At the r²SCAN-D4/SMD//B3LYP-D4 level, Ti–O bond scission in Ti(OH)3-OTi(OH)3, a molecular model of TiO2, via acidic hydrolysis with H3O⁺ in water (4 additional explicit water molecules, 1 M etchant, hydrolysis) (remark: this method missed its lab check; the metal has fewer neighbors than in many solids, so may react far more easily than its film; the metal may hold too few waters; ωB97M-V's barriers on metals are below measured ones; forms with a further bridge, which can be much lower, were left out) shows a largest free energy barrier at 25 °C measured from the reactants or any preceding minimum of 55.1 kJ mol⁻¹ and a decadic logarithm of the Eyring–Polanyi rate per bond in s⁻¹ at 25 °C with etchant at 1 mol dm⁻³ of 3.1.

According to PBEsol (partly with r²SCAN force constants) + T-matrix and Boltzmann transport, H substituting for O in corundum (Al2O3) (spin-1/2 defects of charge -2 at 1×10²⁰ cm⁻³, off-site H in a vacancy-interstitial-type geometry, free-carrier scattering omitted) (remark: the same calculation in r2SCAN missed its lab check on dopants that give free carriers; the defect's scattering is probably a little low; leaves out scattering by the defect's spin or reorientation) has an average defect scattering rate of 2 THz phonons from the force-constant difference alone of 9.8 ns⁻¹, an average defect scattering rate of 3 THz phonons from the force-constant difference alone of 310 ns⁻¹, an average defect scattering rate of 4 THz phonons from the force-constant difference alone of 230 ns⁻¹, an average defect scattering rate of 6 THz phonons from the force-constant difference alone of 210 ns⁻¹, an average defect scattering rate of 8 THz phonons from the force-constant difference alone of 190 ns⁻¹ and an average defect scattering rate of 12 THz phonons from the force-constant difference alone of 210 ns⁻¹.

According to HSE06 hybrid DFT, an O vacancy with 2 N in place of 2 O beside it near the interface of amorphous Al2O3 on ZnO(11-20) (0.5 angstroms inside the Al2O3 (amorphous) from interface 1) (remark: one site in one model; this method missed its lab check) has a +1/0 trap level above the ZnO valence band edge of 2.12 eV.

According to r²SCAN+rVV10, rutile TiO2 codoped with 1 La_Ti and 1 Cl_O per 16 f.u. (most stable configuration found, cell and ions fully relaxed, Cm symmetry) (remark: not checked against measurements; the rutile cell can't hold a distortion that may lower it; its symmetry isn't settled) has an O weight at the valence band maximum (VBM) of 0.93, a Cl weight at the valence band maximum (VBM) of 0.05, a Ti character of the CBM of 0.94 and an O character of the CBM of 0.06.

At the LAK on r²SCAN geometries level, an O atom (bonded to 2 In and 1 Ga at 1.84 to 2.10 Å) in amorphous oxide with a metal composition of In:Ga:Zn = 4:1:1 (defect-free quenched configuration #5) (remark: such values missed their lab check; a learned potential made the glass) shows a nuclear quadrupole coupling constant C_Q of ¹⁷O of 5.73 MHz.

At the r²SCAN+rVV10 level, the reaction Si-O + H2S → Si-SH + H-O of one molecule with one Si-O bond in organosilicate glass (SiCOH) with CH3/Si = 1/3 (Si30C10O55H30 model) (one bond selected for low ETS, r = 1.63 Å, CN(attacked Si) = 4 O, CN(leaving O) = 2 Si, θ(Si–O–Si) = 126°) (remark: the glass is a bond-switching model) shows a zero-point vibrational energy correction for the pre-reactive complex with respect to the separated molecule and glass of 0.04 eV, a zero-point energy (ZPE) contribution to the transition state energy, referenced to the isolated molecule and the empty glass of -0.01 eV and a ZPE-corrected minus uncorrected reaction energy (both measured from the free gas and the empty glass) of 0.15 eV.

According to a collision-limit estimate on CCSD(T)//PBE0-D3(BJ), the gas-phase reaction LaCp2Me → LaCp2 + Me (remark: not checked against measurements; a large T1 diagnostic) has an upper-bound log10 k(p→∞) at 200 °C, with k in s⁻¹ of -11.7, an upper-bound log10 k(p→∞) at 300 °C, with k in s⁻¹ of -6.6 and an upper-bound log10 k(p→∞) at 400 °C, with k in s⁻¹ of -3.0.

According to r²SCAN ΔSCF, an O atom (of a hydroxyl; neighbours Ga at 1.83 Å (which has 4 O), Ga at 1.92 Å (5 O); H at 1.013 Å; 1.01 Å from the defect) at interstitial H (charge +1; as a hydroxyl; nearest metals Zn at 2.5 Å, Ga at 2.5 Å, Ga at 2.5 Å, Ga at 2.6 Å and Zn at 2.8 Å) in amorphous ternary oxide containing gallium and zinc in a mole ratio of 1 to 1 (remark: a learned potential made the glass; includes a lasting rearrangement of the glass; without the cell's charged background, about 0.2 eV higher per unit of positive charge) has an O 1s core-level shift (CLS) from the mean O binding energy in the pristine film of 1.26 eV.

At the HSE06 ΔSCF on r²SCAN+rVV10 geometries level, an O atom (bonded to C, and to Zr of the surface) of intact adsorbed benzaldehyde on ZrO2(-111) (monoclinic, hydroxylated, bridging OH at 4.5 nm⁻²) (adsorbate coverage of 0.75 per nm²) (remark: not checked against measurements; a bond of the surface opens) shows a core-level O 1s binding-energy shift (relative to O bonded to C in gaseous benzaldehyde) of -2.01 eV.

At the PBEsol on HSE06 geometries level, Ca on Al's site next to Zn on Al's site in wurtzite AlN [P63mc] (charge -1, spin 1/2, about Cs symmetry, nucleus: N with 4 Al at 1.86 to 1.91 Å, 2.79 Å from the atom with the most spin, mean of 2 alike) (remark: the sign means little, as η is near 1) shows a CQ(¹⁴N) of -0.22 MHz.

At the ωB97M-V//r²SCAN+rVV10 level, the etch reaction LaCl3(s) + C2H6(g) → LaCl2(C2H5)(g) + HCl(g) of bulk crystalline LaCl3 [P63/m] (remark: only r2SCAN+rVV10 has a lab check's verdict) shows an overall ΔE per removed atom of 6.40 eV.

At the LAK on r²SCAN geometries level, a Ga atom (bonded to 4 O; 2.88 Å from the defect) at an O vacancy (charge +2; the missing O was bonded to 2 In and 1 Ga; nearest metals In at 2.2 Å, In at 2.2 Å, Ga at 2.9 Å, In at 3.1 Å and Ga at 3.2 Å) in amorphous In-Ga oxide (In:Ga = 2:1) (remark: such values missed their lab check; a learned potential made the glass) shows a quadrupole interaction constant C_Q of the ⁷¹Ga nucleus of -13.7 MHz.

According to rev-vdW-DF2, an ordered monolayer of the silanetriol C11H27NO3Si (O-H* + R-Si(OH)3 → O-Si(OH)2R* + H2O, R = 11-aminoundecyl) on (0001) face of 4H-SiC fully covered with OH, one on each surface Si atom (1-molecule cell, 4.07 molecules/nm²) (remark: this kind of calculation missed its lab check; on the hexagonally stacked one of this polytype's two terraces; such changes were mostly too negative; the silanes aren't cross-linked; the uncoated slab has two close forms, which differ in work function) has a ΔΦ (vacuum level shift, no band bending) of -0.26 eV.

According to r²SCAN+rVV10, a single Zr adatom at a densely packed step edge of W(110) (remark: this method missed its lab check on barriers; the slab's magnetism may be an artefact) has an upper-terrace diffusion barrier (hopping) of 0.473 eV, an edge-diffusion activation barrier at the lower step edge (hop mechanism) of 0.586 eV, a descent saddle-point energy for the hop mechanism, relative to the upper-edge adsorption site of 1.740 eV, an additional step-edge barrier for hopping down, taken as descent saddle energy minus terrace saddle energy of 1.715 eV, an exchange barrier for interlayer transport down the step, measured from the upper-edge site of 1.803 eV and a ΔEES for the exchange mechanism, ETS(descent) − ETS(terrace) of 1.779 eV.

According to LAK on r²SCAN geometries, a Ga atom (bonded to 5 O; 3.14 Å from the defect) at an O vacancy holding one H (charge -1; as H on metal; the missing O was bonded to 2 Ga and 1 Zn; nearest metals Ga at 1.3 Å, Ga at 1.7 Å, Zn at 2.1 Å, Ga at 3.0 Å and Ga at 3.5 Å) in amorphous In-Ga-Zn oxide (In:Ga:Zn = 1:4:1) (remark: such values missed their lab check; a learned potential made the glass; metals trap two of the electrons, and in HSE06 such forms are almost never as stable as charge +1) has a quadrupole interaction constant C_Q of the ⁷¹Ga nucleus of 14.2 MHz.

At the TASK level, the Ga vacancy-H complex in the near-interface region of SiO2 on polar faces of GaN (interface 1 (SiO2 on Ga-polar GaN(0001)), 3.3 Å into the GaN) (remark: one site in one model; one charge is only metastable; the defect moves or rebonds away from this site; an unsure charge correction; the same calculation in HSE06 missed its lab check) shows a +4/0 trap level above the GaN valence band edge of -0.11 eV.